amorphous SiO2 with a surface OH density of 4.1 nm⁻², gain peak (mostly the wag of CH2 bonded to C and N) in the infrared difference spectrum (after less before, reacting groups only, field normal to the surface, 20 cm-1 line width) of the step O-H* + (O)2Hf(NEtMe)2* → (O)3Hf(NEtMe)* + HNEtMe (earlier: Hf(NEtMe)4 binds at O-H and loses NEtMe as HNEtMe, then the grafted group loses NEtMe as HNEtMe to another O-H), 1.5 nm² cell; r2SCAN+rVV10 (remark: not checked against measurements; one small patch, and a learned potential made the glass; the product may have lower forms); IR intensity gain per cell, expressed as a single line of equal peak height: 11 km/mol
amorphous InGaZnO4 with a surface OH density of 6.9 nm⁻², gain peak (mostly the symmetric C-H stretch of CH3 bonded to Si) in the infrared difference spectrum (after less before, reacting groups only, field normal to the surface, 20 cm-1 line width) of the step O-H* + SiMe3(NMe2) → O-SiMe3* + HNMe2, 1.2 nm² cell; r2SCAN+rVV10 (remark: not checked against measurements; one small patch, and a learned potential made the glass; the product may have lower forms); IR intensity gain per cell, expressed as a single line of equal peak height: 4.2 km/mol
bare Mo(110), gain peak (mostly the antisymmetric deformation of CH3 bonded to C; the higher in wavenumber of 2 such) in the infrared difference spectrum (after less before, reacting groups only, field normal to the surface, 20 cm-1 line width) of the step SiH3(NiPr2) → SiH3* + NiPr2*, 1.1 nm² cell; r2SCAN+rVV10 (remark: not checked against measurements; the product may have lower forms); IR intensity gain per cell, expressed as a single line of equal peak height: 17 km/mol
bare Cu(111), gain peak (mostly the antisymmetric C-H stretch of CH3 bonded to Si) in the infrared difference spectrum (after less before, reacting groups only, field normal to the surface, 20 cm-1 line width) of the step SiMe3(NMe2) → SiMe3* + NMe2*, 0.9 nm² cell; r2SCAN+rVV10 (remark: not checked against measurements; the product may have lower forms); IR intensity gain per cell, expressed as a single line of equal peak height: 18 km/mol
saturated AlN(10-10) with one Al–OH bond per topmost Al and one N–H bond per topmost N, gain peak (mostly the symmetric C-H stretch of CH3 bonded to N) in the infrared difference spectrum (after less before, reacting groups only, field normal to the surface, 20 cm-1 line width) of the step O-H* + Hf(NMe2)4 → O-Hf(NMe2)3* + HNMe2, 0.9 nm² cell; r2SCAN+rVV10 (remark: not checked against measurements; noisy force constants; the product may have lower forms); IR intensity gain per cell, expressed as a single line of equal peak height: 83 km/mol
saturated GaN(10-10) with one Ga–NH2 bond per topmost Ga and one N–H bond per topmost N, gain peak (mostly the antisymmetric N-H stretch of hydrogen-bonded NH2 bonded to Ga) in the infrared difference spectrum (after less before, reacting groups only, field normal to the surface, 20 cm-1 line width) of the step N-H* + SiMe3(NMe2) → N-SiMe3* + HNMe2, 1.0 nm² cell; r2SCAN+rVV10 (remark: not checked against measurements; the product may have lower forms); IR intensity gain per cell, expressed as a single line of equal peak height: 3.4 km/mol
β-Si3N4(0001) with surface densities of 6.0 nm⁻² for NH2 and 6.0 nm⁻² for NH, gain peak (mostly the bend of NH bonded to Ru and Si) in the infrared difference spectrum (after less before, reacting groups only, field normal to the surface, 20 cm-1 line width) of the step N-H* + RuCp2 → N-Ru(C5H5)* + CpH, 1.5 nm² cell; r2SCAN+rVV10 (remark: not checked against measurements; the product may have lower forms); IR intensity gain per cell, expressed as a single line of equal peak height: 40 km/mol